First-principles data

Si3P3H (space group Pnma) was studied in r2SCAN, where its total (electronic + ionic) dielectric constant equals 8.

K<sub>3</sub>LiGeO<sub>4</sub> (space group #14) was studied in r2SCAN, where its mean atomic volume equals 16 Å³/atom.

Li<sub>8</sub>(NO<sub>3</sub>)<sub>6</sub>(O<sub>2</sub>) (space group #15) was studied in r2SCAN+rVV10, where its magnetic moment per atom equals 0.0 μB/atom.

KTiO(NO3)3 (space group P21) was studied in r2SCAN+rVV10, where its total (electronic + ionic) dielectric constant equals 7.